Calculated properties

orthorhombic Ca<sub>2</sub>Co<sub>2</sub>AgAuGe<sub>4</sub> (C222, orthorhombic) by PBEsol (remark: not the ground state) → mean separation ⟨d⟩ between silver and its 4 closest neighbors 2.466 angstrom
monoclinic Ag<sub>2</sub>In<sub>2</sub>Se<sub>3</sub>Te (C2, monoclinic) by HSE06 → mean separation ⟨d⟩ between silver and its 4 closest neighbors 2.712 angstrom
triclinic AgAuGa<sub>2</sub>Te<sub>4</sub> (P1, triclinic) by PBEsol → mean separation ⟨d⟩ between silver and its 4 closest neighbors 2.712 angstrom
monoclinic AgInSSe (Cc, monoclinic) by HSE06 → mean separation ⟨d⟩ between silver and its 4 closest neighbors 2.630 angstrom
monoclinic CuAgGeSeTe<sub>2</sub> (P2<sub>1</sub>, monoclinic) by r2SCAN → mean separation ⟨d⟩ between silver and its 4 closest neighbors 2.760 angstrom, mean separation ⟨d⟩ between copper and its 4 closest neighbors 2.521 angstrom
LiAgAl2Se3Te (P1) by r2SCAN → mean separation ⟨d⟩ between silver and its 4 closest neighbors 2.701 angstrom